{"compound": "α-cristobalite SiO2(101) with a single-silanol density of 4.9 nm⁻²", "system": "band of the O-H stretch of hydrogen-bonded OH bonded to Si (the higher in wavenumber of 2 such; one mode per cell) at the reacting site after the step O-MoCl4* + H2O → O-MoCl3(OH)* + HCl (earlier: MoCl5 binds at O-H and loses Cl as HCl), 1.6 nm² cell", "method": "rev-vdW-DF2", "remark": "the product may have lower forms", "mean internuclear distance r of the bonds taking part in the stretch [Å]": 0.982}